a-SiO$_{2}$ surface, OH coverage 4.1 nm⁻², etch step (*O)2SiF2 + HF(g) + NH3(g) → (*O)SiF3 + *OH + NH3(g) (HF breaking the Si-O back bond, with NH3 as the proton's relay), one Si at the site coordinated before the step to F at 1.58 and 1.58 Å and O at 1.59 and 1.61 Å, 1.45 nm² simulation cell
functional: ωB97M-V//r2SCAN+rVV10
remark: not checked against measurements; a proton is already shared or passed in the adsorbed state; one patch of a glass that a learned potential made; one site of one small amorphous model; the reference surface relaxed to a lower form; the surface is metastable, as it has a lower form
total adsorption energy of both molecules before reaction, negative if bound: -1.41 eV

β-Si$_{3}$N$_{4}$(0001) slab covered with 6.0 F/nm² and 6.0 NH/nm², etch step (*N)SiF3 + HF(g) + H2O(g) → *NH + H2O(g) + SiF4(g) (HF breaking the last Si-N back bond, with H2O as the proton's relay; once the site has reacted with 2 HF), 1.50 nm² surface cell
functional: HSE06-D3(BJ)//r2SCAN+rVV10 with a CCSD(T) cluster correction
remark: not checked against measurements
total adsorption energy of the two co-adsorbed reactants (negative for exothermic adsorption): -0.89 eV
E$_{rxn}$ (non-interacting products minus non-interacting reactants): -0.79 eV
relative energy of the adsorbed product state (separated reactants = 0): -1.50 eV
energy required to desorb both gaseous products: 0.70 eV

hydroxylated monoclinic ZrO$_{2}$($\bar{1}$11) at 2.3 terminal OH nm⁻², 2.3 bridging OH nm⁻² and 2.3 H$_{2}$O nm⁻², etch step *Zr + *OH + HF(g) + HF(g) → *Zr-F + HF(g) + H2O(g) (HF turning OH into H2O, with a second HF as the proton's relay), 1.33 nm² surface cell
functional: RPBE//r2SCAN+rVV10
remark: not checked against measurements
total adsorption energy of the two co-adsorbed reactants (negative for exothermic adsorption): -0.69 eV
E$_{rxn}$ (non-interacting products minus non-interacting reactants): -0.57 eV

Ge(111), with one H on each top Ge atom, etch step (*Ge)3Ge(OH) + H2O(g) + H2O(g) → (*Ge)2Ge(OH)2 + *GeH + H2O(g) (H2O breaking the Ge-Ge back bond, with a second H2O as the proton's relay), 1.25 nm² cell
functional: HSE06-D3(BJ)//r2SCAN+rVV10 with a ωB97M-V cluster correction
remark: not checked against measurements
total adsorption energy of the two co-adsorbed reactants (negative for exothermic adsorption): -0.83 eV
E$_{rxn}$ (non-interacting products minus non-interacting reactants): 0.77 eV
relative energy of the adsorbed product state (separated reactants = 0): 0.46 eV
E$_{des}$ of the gaseous product: 0.31 eV